Calculated properties

As2MgO6 [P-31m], temperature: 300 / r2SCAN / lattice thermal conductivity along c at 300 K by the Boltzmann equation in r2SCAN 9.37 W/(m K)
GePN3 [Cc] / evGW0 from r2SCAN / least direct gap by evGW0 6.19 eV